Calculated properties

Calculations on N on O's site next to N on O's site in InGaZnO4 (space group P2/m) (with its cations ordered, in its lowest form at each charge) with HSE06 hybrid DFT (remark: not checked against measurements) yield a relaxation volume ΔV_rel of the -1 charge state, Fermi energy at the valence band edge of 3.7 Å^3 and a ΔV_rel (q = -1, E_F = E_C) of 0.1 Å^3.